DFT results

According to HSE06+D3(BJ), Po3Se4S2 (P1) has a calculated band gap of 1.15 eV.